| crystal | space group | case | theory | remark | result |
|---|---|---|---|---|---|
| strontium selenide | Pm$\bar{3}$m, #221 | at the lattice parameters of BaSe | GGA-PBEsol | - | reciprocal of the direction-averaged inverse hole effective mass 0.378 m_0 |
| CaVCrB$_{6}$ | Imm2, #44 | +0.8% (001) biaxial strain | HSE12s | - | volume per atom 9.3 Å^3/atom |
| C2H12F6N6Ti | C2/m | at 8 GPa | HSE06+D3(BJ) | without LO-TO splitting | highest optical phonon frequency at Γ 3736 1/cm |
| BaRhIrSn$_{2}$ | P4/nmm, #129 | - | SevenNet-l3i5 (machine-learned potential) | - | stiffness matrix element C44 18.11 GPa; Poisson's ratio (Voigt–Reuss–Hill average) 0.404; speed of sound (longitudinal, polycrystalline) 3.445 km s⁻¹; transverse wave speed c$_{T}$ in a polycrystalline solid 1.381 km s⁻¹; Θ$_{D}$ (elastic) 161.6 K |
| Nb$_{2}$W$_{2}$CN$_{2}$ | P1, #1 | - | HSEsol | - | electronic DOS in a window of about ±0.4 eV centered on the Fermi energy 0.237 states/eV per atom |
| AuIn2SnBi | P3m1 | - | GGA-PBEsol | - | electronic DOS in a window of about ±0.2 eV centered on the Fermi energy 0.483 states/eV per atom |
| PbZn$_{3}$SSe$_{3}$ | P3m1, #156 | at the lattice parameters of PbCd$_{3}$SSe$_{3}$ | GGA-PBEsol | - | m$_{e}$* 0.18 m_0 |
| MgCdMn$_{2}$Te$_{4}$ | R3m, #160 | - | MACE-MPA-0 (machine-learned potential) | not the ground state | shear modulus (VRH average) 12.90 GPa; E$_{Hill}$ 34.81 GPa; stiffness matrix element C11 61.10 GPa; stiffness matrix element C12 30.86 GPa; stiffness matrix element C13 25.33 GPa; stiffness matrix element C33 62.08 GPa |
| CdSr$_{2}$MoO$_{5}$ | Immm, #71 | - | LDA | - | heat of formation -2.52 eV/atom |
| MoWB | P4/mbm, #127 | - | r²SCAN | - | heat of formation -0.30 eV/atom |
| HgMg2S2Te | P3m1 | - | HSE | - | calculated E$_{g}$ 0.33 eV |
| NaBeSb | P4/nmm, #129 | - | SevenNet-0 (machine-learned potential) | - | K$_{0}$ 26 GPa |
| Ni$_{2}$HfGe$_{2}$ | I4/mmm, #139 | - | HSE | - | calculated E$_{g}$ 0.00 eV |
| TiMnFe2Ir2Al2 | I-4 | - | r²SCAN | doubtful: it includes the strain energy of another functional's geometry | configurational energy relative to the ordered P$\bar{4}$m2 structure containing 100% unlike pairs 27.77 meV per atom |
| CdAg$_{3}$ | P6$_{3}$/mmc, #194 | - | RPA@r²SCAN | - | heat of formation -0.07 eV/atom |
| Ge$_{4}$Se$_{5}$S | C2/m, #12 | - | MACE-MPA-0 (machine-learned potential) | doubtful: it relaxed to a cell whose proportions differ from the given one's by over 8% | minimum optical phonon frequency ω$_{min}$ at the Γ point (imaginary modes negative) -75.28 1/cm |
| Nb$_{4}$V | I4/m, #87 | - | r²SCAN | - | density 8.203 g/cm³; average nearest-neighbour interatomic distance 2.776 Å; lattice parameter a 7.254 Å; cell parameter along the c axis 3.252 Å; ⟨d⟩ from the V site to its 8 NNs 2.776 Å |
| W$_{4}$Ag | I4/m, #87 | - | BEEF-vdW | - | heat of formation 0.51 eV/atom |
| InAlAs$_{2}$ | P3m1, #156 | - | GGA-PBEsol | - | minimum optical phonon frequency ω$_{min}$ at the Γ point (imaginary modes negative) 51.21 1/cm |
| Pb$_{3}$Sn$_{2}$SSe$_{4}$ | R3m, #160 | - | mTASK | - | calculated E$_{g}$ 0.87 eV |
| MgCd4S4Te | R3m | - | r²SCAN+SOC | - | calculated direct band gap 0.160 eV |
| MgTi$_{3}$C | Pm$\bar{3}$m, #221 | at the lattice parameters of MgZr$_{3}$C | LDA | - | electronic DOS in a window of about ±0.2 eV centered on the Fermi energy 0.835 states/eV per atom |
| HfNi$_{2}$Si$_{2}$ | I4/mmm, #139 | [100] axis strained uniaxially by -0.75% | PBEsol+DMFT | - | long-time d-shell moment in the paramagnet (maximum over sites) 0.058 μB; largest instantaneous d-shell magnetic moment 0.963 μB; quasiparticle mass enhancement 1.137 |
| Ba$_{3}$AlO$_{4}$F | I4/mcm, #140 | - | r²SCAN | - | volume per atom 16.7 Å^3/atom |